First-principles data

Sc3IrO (space group R-3c), (10-10) surface, 7.0 Å film
functional: SG4
density of states within about 0.2 eV of the Fermi energy: 0.794 states/eV per atom

Ru2ZnAl3 (space group P4/mmm), (101) surface plane, 11.7 Å thin film
functional: r2SCAN+SOC
density of states within about 0.2 eV of the Fermi energy: 0.277 states/eV per atom